Relaxed structures from a DFT study of the reaction Zn-O + H2 → Zn-H + H-O of one molecule with one Zn-O bond in amorphous Zn2SiO4

They can include metastable forms, forms that only their symmetry keeps from distorting, and reference structures, such as a clean host or a free molecule. Many lattices were held, and may come from another functional. Learned potentials proposed many of the starting structures, and made any amorphous part.

A cell of the film with the gas or its products, at a minimum along the reaction's path (2 H, 64 O, 16 Si and 32 Zn atoms), relaxed in r2SCAN+rVV10:
114
Lattice="11.0656 0.1353 -0.1049 0.1391 10.9908 -0.0523 -0.1065 -0.0518 11.2857" pbc="T T T"
Si 0.789 6.105 0.003
O 2.379 6.423 0.276
O 10.067 10.266 0.277
O 10.933 7.532 0.368
O 4.503 7.915 0.354
Zn 0.799 9.396 0.415
O 6.403 2.087 0.535
O 7.599 6.62 0.454
O 0.285 4.691 0.622
O 8.622 3.602 0.803
Zn 6.384 8.019 1.133
O 3.434 1.472 1.165
O 7.952 9.151 1.156
Zn 1.951 2.781 1.345
Si 9.152 10.106 1.649
Zn 7.779 5.124 1.713
Zn 3.457 8.244 2.012
O 1.699 9.083 2.108
O 8.517 0.575 2.169
Zn 6.936 1.691 2.376
O 3.031 4.361 2.35
Zn 10.768 4.692 2.424
O 4.702 10.401 2.426
Si 3.825 0.868 2.624
Zn 0.183 7.79 2.629
O 6.2 5.016 2.737
O 0.734 2.96 2.847
O 0.94 6.08 2.835
O 10.125 9.459 2.817
O 5.54 8.146 2.896
O 9.22 5.63 2.965
Zn 4.758 3.878 3.06
O 5.011 1.862 3.217
Si 2.406 5.537 3.307
O 3.366 6.848 3.396
Zn 1.023 10.404 3.444
O 2.573 0.682 3.597
Si 5.508 9.599 3.643
Zn 6.143 6.526 3.872
O 6.903 10.28 3.974
Zn 8.95 0.784 4.051
O 10.85 1.063 4.064
O 7.584 2.27 4.134
O 7.875 7.534 4.171
Si 0.447 2.39 4.359
Si 8.912 6.329 4.403
O 2.175 4.97 4.811
O 10.507 3.686 4.852
O 4.605 9.414 5.011
Zn 5.84 2.051 5.092
O 10.315 6.858 5.076
Zn 8.61 3.44 5.24
O 4.759 3.698 5.188
Zn 3.769 7.607 5.171
Zn 7.956 9.19 5.172
O 1.516 9.873 5.294
O 8.166 5.293 5.425
O 1.603 2.244 5.513
Zn 2.489 0.496 5.639
Zn 0.416 5.218 5.557
O 5.232 6.34 5.61
O 8.982 10.869 5.737
Zn 2.72 3.606 6.135
Si 5.072 4.883 6.294
O 2.203 7.444 6.306
O 6.298 0.748 6.395
Si 1.7 8.971 6.625
Si 7.848 0.781 6.797
Zn 5.048 10.288 6.847
O 8.489 2.292 6.863
Zn 10.037 7.544 6.923
O 3.773 1.106 7.004
O 8.295 8.409 6.957
O 6.255 4.399 7.285
O 3.751 4.821 7.306
Zn 7.786 5.574 7.35
O 1.021 4.899 7.419
O 0.252 8.802 7.407
O 2.848 9.718 7.472
Zn 10.127 10.396 7.475
O 9.658 5.879 7.839
Zn 2.515 6.269 7.857
O 5.968 9.185 8.058
O 8.331 11.042 8.132
Si 7.334 8.414 8.326
Zn 9.412 2.238 8.539
Si 10.927 5.094 8.466
Si 3.541 1.244 8.612
O 7.016 6.821 8.616
O 1.951 1.442 8.914
O 10.607 0.643 8.967
Zn 5.155 4.097 8.953
O 10.446 3.723 9.15
O 4.322 2.476 9.324
O 3.104 7.454 9.314
Zn 3.226 9.407 9.353
O 4.133 0.045 9.583
O 8.304 8.87 9.597
O 0.564 5.944 9.67
Si 0.912 0.737 9.955
O 6.899 3.944 9.999
Zn 8.871 10.788 10.02
Zn 6.594 5.882 10.23
O 8.482 1.792 10.253
O 4.614 5.523 10.315
O 1.635 10.255 10.334
H 2.383 3.476 10.619
Si 3.64 6.754 10.69
Zn 4.654 1.395 10.998
Si 7.489 2.834 11.011
H 2.789 3.952 11.041
Zn 10.254 3.185 11.099
O 0.629 1.729 11.234
Zn 8.877 7.855 11.155

A cell of the film after the reaction (2 H, 64 O, 16 Si and 32 Zn atoms), relaxed in r2SCAN+rVV10:
114
Lattice="11.0656 0.1353 -0.1049 0.1391 10.9908 -0.0523 -0.1065 -0.0518 11.2857" pbc="T T T"
Zn 8.975 7.88 -0.077
O 0.773 1.817 0.002
Si 0.82 6.1 0.171
O 10.058 10.258 0.328
O 2.393 6.48 0.426
O 7.583 6.615 0.528
O 10.896 7.47 0.548
O 4.51 7.926 0.473
Zn 0.784 9.365 0.514
O 6.389 2.164 0.571
O 8.647 3.631 0.781
O 0.432 4.624 0.753
O 3.462 1.566 1.224
Zn 6.362 8.043 1.196
O 7.928 9.136 1.169
Zn 1.954 2.844 1.395
Si 9.111 10.1 1.679
Zn 7.821 5.12 1.756
Zn 3.432 8.168 2.127
O 8.406 0.555 2.163
O 1.692 9.037 2.194
Zn 6.922 1.797 2.404
O 3.034 4.386 2.402
Zn 10.832 4.671 2.537
O 4.829 10.54 2.475
Si 3.855 0.949 2.678
O 6.242 5.035 2.787
Zn 0.148 7.78 2.765
O 10.065 9.445 2.858
O 0.798 2.944 2.961
O 0.964 6.081 2.979
O 5.505 8.218 2.983
Zn 4.77 3.948 3.087
O 9.245 5.534 3.055
O 4.994 1.97 3.322
Si 2.427 5.511 3.429
O 3.415 6.797 3.549
Zn 0.986 10.396 3.459
O 2.596 0.677 3.627
Si 5.531 9.685 3.704
O 10.691 1.012 3.854
Zn 6.186 6.579 3.864
Zn 8.791 0.672 4.07
O 6.967 10.25 4.087
O 7.582 2.3 4.176
O 7.941 7.507 4.175
Si 0.334 2.257 4.358
Si 8.944 6.286 4.471
O 2.178 4.833 4.891
O 10.538 3.596 4.964
O 10.351 6.815 5.133
O 4.578 9.569 5.061
Zn 5.855 2.195 5.188
Zn 8.619 3.428 5.314
O 4.772 3.857 5.29
Zn 3.866 7.687 5.275
Zn 7.988 9.125 5.257
O 1.488 9.781 5.253
O 8.229 5.285 5.54
Zn 2.692 0.252 5.619
O 1.346 1.784 5.59
Zn 0.438 5.15 5.645
O 5.407 6.484 5.656
O 9.025 10.846 5.794
Zn 2.943 3.748 6.299
O 2.259 7.456 6.325
O 6.38 0.85 6.43
H 1.461 2.339 6.42
Si 5.201 5.052 6.375
Si 1.656 8.945 6.625
Si 7.925 0.789 6.849
O 8.606 2.277 6.929
Zn 5.218 10.404 6.945
O 3.848 1.017 7.043
Zn 10.021 7.485 6.975
O 8.271 8.343 7.01
O 6.335 4.365 7.301
H 2.183 3.004 7.405
O 3.949 5.16 7.44
O 0.216 8.755 7.409
O 0.945 5.203 7.522
Zn 7.82 5.537 7.5
O 2.723 9.753 7.51
Zn 10.159 10.376 7.564
Zn 2.527 6.396 7.952
O 9.59 5.957 8.087
O 5.976 9.188 8.111
O 8.346 11.003 8.172
Si 7.326 8.385 8.387
Si 3.528 1.265 8.63
Zn 9.485 2.258 8.62
Si 10.918 5.197 8.61
O 6.936 6.816 8.689
O 1.936 1.341 8.947
Zn 5.092 4.164 8.978
O 10.6 0.622 9.077
O 10.513 3.757 9.209
O 4.245 2.536 9.35
O 3.084 7.526 9.446
Zn 3.196 9.472 9.376
O 4.153 0.086 9.62
O 8.319 8.84 9.639
O 0.56 5.978 9.852
Si 0.922 0.717 10.045
O 6.874 3.97 10.005
Zn 8.863 10.786 10.068
O 8.443 1.795 10.257
Zn 6.546 5.892 10.319
O 4.575 5.54 10.417
O 1.635 10.246 10.459
Si 3.634 6.79 10.797
Zn 4.644 1.457 11.019
Si 7.481 2.866 11.011
Zn 10.289 3.214 11.153
